Y2NiPdSi (Imm2) was studied in LDA (VWN), where its density of states within about 0.2 eV of the Fermi level equals 0.744 states/eV per atom.
Within r²SCAN, Cd₇STe₆ (R3m) is found to have a computed band gap of 0.79 eV.
CaLaIr4As4 (P4/mmm) (+1.5% biaxial strain in the (001) plane) was studied in r²SCAN, where its density of states within about 0.2 eV of the Fermi level equals 0.475 states/eV per atom, its energy relative to the unstrained cell equals 6.214 meV/atom and its mean in-plane stress, positive in tension equals 3.316 GPa.
Within LDA, SrCuInS₃ (Cmcm) (-1.5% axial strain in the [001] direction) is found to have a computed band gap of 0.44 eV.
Within PBEsol+D3, C2H2Cl4 (P21/c) (remark: doubtful) is found to have a hole mass (harmonic mean over directions) of 2.529 m_e.
Ag₃PSe₄ (Pmn2₁) ((100)-plane biaxial strain: +1.6%) was studied in PBEsol0, where its computed band gap equals 2.00 eV.
Cd3Zn2Te5 (Cm) was studied in PET-OMAD-S (machine-learned potential), where its energy of formation equals -0.38 eV/atom.
Within LDA, TiV₅Cr₂ (I4/mmm) is found to have a density of states within about 0.2 eV of the Fermi level of 1.500 states/eV per atom.
Within r2SCAN+rVV10, CaLa3Rh2Si2 (P1) is found to have a density of states within about 0.4 eV of the Fermi level of 0.654 states/eV per atom.
Ga₃AlSb₄ (Cm) was studied in LDA, where its energy of formation equals -0.15 eV/atom.
CH3Cl (Cmc21) was studied in HSE06+D3, where its mean electron mass equals 0.81 m_e.
Within GLLB-SC, orthorhombic tridymite (SiO₂) (C222₁) (remark: doubtful) is found to have a hole mass (harmonic mean over directions) of 2.340 m_e.
CaTiF₆ (R3̄) was studied in HLE17, where its median energy of the optical transitions equals 8.561 eV.
CaBeNH (P3m1) was studied in r²SCAN, where its bulk modulus equals 88 GPa.
AgCu₂TiSe₄ (I4̄2m) was studied in SevenNet-l3i5 (machine-learned potential), where its lowest optical phonon at the zone centre (negative if imaginary) equals 29.94 cm⁻¹.
Within SG4, MoHf₂Se₃Te₃ (P3m1) is found to have a density of states within about 0.2 eV of the Fermi level of 0.286 states/eV per atom.
Within GGA-PBEsol, FeRhPtAu₅ (Pmm2) is found to have a bulk modulus of 192 GPa.
Within rMS-RPBEl, Ir₆Ge₂Si (P6̄2m) is found to have a computed band gap of 0.00 eV.
Mn₂PtIn₃ (P4/mmm) (same cell size and shape as Mn₂NiIn₃) was studied in SOGGA, where its density of states within about 0.2 eV of the Fermi level equals 0.589 states/eV per atom, its spin polarisation near the Fermi level equals 7.16 % and its largest spin moment on one atom equals 2.757 μB.
Within GFN1-xTB (tight binding), GeSi₅ (P2/c) (+3% biaxial strain parallel to (001), zero out-of-plane strain) is found to have a mean electron mass of 0.32 m_e.
Sc₂Te₃ (Fddd) (P = 2 GPa) was studied in HSE06, where its computed band gap equals 0.44 eV.
SnGeSi₇C₃ (Cm) ((001)-plane biaxial strain: -4.5%) was studied in GGA-PBEsol, where its computed band gap equals 0.00 eV.
Within PET-OMat-S (machine-learned potential), RuPd₃Co₂ (P3m1) is found to have a shear modulus (Hill average) of 74.77 GPa, a Young's modulus (Hill average) of 198.4 GPa, an elastic constant C11 of 329.1 GPa, an elastic constant C12 of 147.0 GPa, an elastic constant C13 of 113.5 GPa and an elastic constant C33 of 315.6 GPa.
LaInGa (P6₃/mmc) (same cell size and shape as LaHgGa) was studied in LDA, where its density of states within about 0.2 eV of the Fermi level equals 0.567 states/eV per atom.
Sr₆AlGaO₂ (P4/mmm) (P4/mmm configuration, 67% heteroatomic pairs) was studied in HSE06 (remark: doubtful: it includes the strain energy of another functional's geometry), where its energy relative to the Fm-3m order equals -0.078 meV/atom.
Within DD-PBE0, CuNCO (P21/m) is found to have a computed band gap of 5.04 eV.
BaAgGa₆ (P4/mmm) was studied in GGA-PBEsol, where its bulk modulus equals 62 GPa.
Within LDA, Sc₄GaSeS₂ (P2/m) (remark: doubtful: it includes the strain energy of another functional's geometry) is found to have an energy of formation of -1.62 eV/atom.
Within RPA@r2SCAN, BaSrLi2P2 (P-3m1) is found to have an energy of formation of -1.13 eV/atom.
Within r²SCAN, Fe₂PdB₂ (P4/mbm) (remark: doubtful) is found to have a volume of 9.7 Å³/atom.
Within PET-OMat-S (machine-learned potential), Ti₆NbWFe₄ (I4/mmm) is found to have a bulk modulus of 172 GPa.
W₃MoMn₈ (P3m1) was studied in r²SCAN, where its density of states within about 0.4 eV of the Fermi level equals 1.226 states/eV per atom.